First-principles data

tetragonal Mg$_{2}$Ti$_{3}$Ag in P4/mmm by optB88-vdW (remark: doubtful: it relaxed to a cell whose proportions differ from the given one's by over 8%) -> electronic DOS in a window of about ±0.2 eV centered on the Fermi energy 1.137 states/eV per atom, spin polarization near E$_{F}$ 0.65 %, maximum atom-resolved spin moment 0.537 Bohr magnetons